DFT results

compound & space group & system & theory & remark & top optical phonon [cm-1] \\
\hline
CaY2F8 (calcium yttrium fluoride) & C2/m & - & PBEsol & without LO-TO splitting & 522 \\
Mg-Fe-Pt compound MgFePt2 & P4/mmm & biaxial ε∥ = +1%, (001) plane & PBEsol & without LO-TO splitting & 304 \\
BeHg2Zn2Se5 & I-4m2 & -1.2% uniaxial strain along [100] & r²SCAN & without LO-TO splitting & 477 \\
Cs2PdSe2 (cesium palladium selenide) & Immm & - & PET-OMAD-S (machine-learned potential) & without LO-TO splitting & 229 \\
Rh-Cu compound RhCu7 & P4/mmm & - & GFN1-xTB (tight binding) & without LO-TO splitting & 162 \\
beta-Al2TiO5 & Cmcm & -2% strain applied along the [001] axis & r²SCAN & without LO-TO splitting & 906 \\
BaPd2Ge (barium palladium germanide) & R-3m & - & HSE06 & without LO-TO splitting & 190 \\
Au-Cd compound Au2Cd & Immm & - & BEEF-vdW & without LO-TO splitting & 115 \\